Calculated properties

DFT (r2SCAN) gives a freestanding 3.01-nm-thick (111)-oriented thin film of AlTi (P4/mmm) (13 atomic layers thick, transport along [1-10] at 300 K, indices refer to the four-atom unit cell) (remark: not checked against measurements; magnetic here, unlike the bulk, perhaps spuriously; functionals differ widely on its moments) a width-normalized ballistic conductance at ΔE_F = -0.2 eV of 21.1 G₀/nm, a width-normalized ballistic conductance at ΔE_F = -0.1 eV of 21.7 G₀/nm, a width-normalized ballistic conductance at ΔE_F = +0.1 eV of 19.4 G₀/nm and a width-normalized ballistic conductance at ΔE_F = +0.2 eV of 19.2 G₀/nm.